Calculated properties

| Compound | Space group | Functional | Result |
|---|---|---|---|
| ScGaTi2TaSbO12 | Cm | r2SCAN with the gap of HSE06, with independent particles | film's extinction coefficient k at 193 nm 0.90; film's refractive index n at 193 nm 2.24 |
| TaIr2B2 | Cc | r2SCAN, with independent particles | film's extinction coefficient k at 193 nm 2.21; film's refractive index n at 193 nm 2.17; thickness for an optical density of 3 at 193 nm 47 nm |
| Ta$_2$CAs$_2$ | R-3m | r2SCAN, with independent particles | film's extinction coefficient k at 193 nm 2.41; film's refractive index n at 193 nm 1.72 |
| HfTaC2 | I41/amd | r2SCAN, with independent particles | film's extinction coefficient k at 193 nm 2.14; film's refractive index n at 193 nm 2.01; thickness for an optical density of 3 at 193 nm 49 nm |
| Th$_2$Pt$_4$InSn | P-3m1 | r2SCAN, with independent particles | film's extinction coefficient k at 193 nm 2.35; film's refractive index n at 193 nm 1.84; thickness for an optical density of 3 at 193 nm 45 nm |
| Re2Al | I4/mmm | r2SCAN, with independent particles | film's extinction coefficient k at 193 nm 2.81; film's refractive index n at 193 nm 1.73; thickness for an optical density of 3 at 193 nm 38 nm |
| CaDyTiNbO$_4$N$_2$ | Pm | r2SCAN with the gap of HSE06, with independent particles | film's extinction coefficient k at 193 nm 1.20; film's refractive index n at 193 nm 2.14 |
| MgHfN$_2$ | R-3m | r2SCAN with the gap of HSE06, with independent particles | film's extinction coefficient k at 193 nm 0.81; film's refractive index n at 193 nm 2.19 |
| WAlB MAB phase | - | r2SCAN, with independent particles | film's extinction coefficient k at 193 nm 2.83; film's refractive index n at 193 nm 2.20; thickness for an optical density of 3 at 193 nm 37 nm |
| Sb$_4$O$_4$BrF$_3$ | Pm | r2SCAN+rVV10 with the gap of HSE06, with independent particles | film's extinction coefficient k at 193 nm 1.18; film's refractive index n at 193 nm 2.23 |
| RbBaYSe$_3$ | C2/m | r2SCAN with the gap of HSE06, with independent particles | film's extinction coefficient k at 193 nm 1.44; film's refractive index n at 193 nm 2.23 |
| chalcopyrite AgAlS2 | I-42d | r2SCAN with the gap of HSE06, with independent particles | film's extinction coefficient k at 193 nm 1.32; film's refractive index n at 193 nm 2.61 |
| CaPd3O4 | Pm-3n | r2SCAN, with independent particles | film's extinction coefficient k at 193 nm 1.34; film's refractive index n at 193 nm 1.85 |
| Co$_{20}$Ga$_3$B$_6$ | Fm-3m | r2SCAN, with independent particles | film's extinction coefficient k at 193 nm 1.89; film's refractive index n at 193 nm 1.88; thickness for an optical density of 3 at 193 nm 56 nm |
| NiSc4N4 | I4/mmm | r2SCAN, with independent particles | film's extinction coefficient k at 193 nm 1.48; film's refractive index n at 193 nm 2.21 |
| LuTiTaO6 | P21/c | r2SCAN with the gap of HSE06, with independent particles | film's extinction coefficient k at 193 nm 0.98; film's refractive index n at 193 nm 2.83 |